Calculated properties

At the MACE-MPA-0 (machine-learned potential) level, TaMnIrAl (F-43m, cubic) shows a B_0 of 235 GPa.